Simulation summary

Crystal  System  Method  Remark  Result
an O vacancy with added F near the interface of amorphous SiO2 on amorphous InGaZnO4 (model 2)  1.3 Å into the amorphous InGaZnO4 from interface 2  HSE06  one site in one model; a lower structure may be missing; not checked against measurements  binding energy (positive if bound) relative to a free F atom (Fermi level at the VBM of amorphous InGaZnO4) 2.56 eV; binding energy (positive if bound) relative to a free F atom (Fermi level at mid-gap of amorphous InGaZnO4) 3.87 eV; binding energy (positive if bound) relative to a free F atom (Fermi level at the CBM of amorphous InGaZnO4) 5.18 eV
Sn_Ga-F complex near the a-Al₂O₃/a-InGaZnO₄ interface  6.9 Å into the amorphous InGaZnO4 from interface 1  r²SCAN  one site in one model; includes a wider rearrangement of the stack; not checked against measurements  binding energy (positive if bound) relative to a free F atom (Fermi level at the VBM of amorphous InGaZnO4) 2.33 eV; binding energy (positive if bound) relative to a free F atom (Fermi level at mid-gap of amorphous InGaZnO4) 3.09 eV; binding energy (positive if bound) relative to a free F atom (Fermi level at the CBM of amorphous InGaZnO4) 3.84 eV
F-decorated O vacancy near the interface of amorphous Al₂O₃ on amorphous In₃GaZn₂O₈  0.4 Å into the amorphous Al2O3 from interface 2  HISS  one site in one model; includes a wider rearrangement of the stack; not checked against measurements  binding energy (positive if bound) relative to a free F atom (charge +1 before and after) 6.65 eV
C dangling bond with three Si neighbors and an added F atom near the polar 4H-SiC/SiO₂ interface in model 3  0.9 Å into the 4H-SiC from interface 2, the C face, (000-1), of 4H-SiC against SiO2  HISS  one site in one model; the site was built around H, so may be tight; a lower structure may be missing; a nearby site is lower; a lower state of another sort isn't counted; not checked against measurements  binding energy (positive if bound) relative to a free F atom (charge -1 before and after) 2.11 eV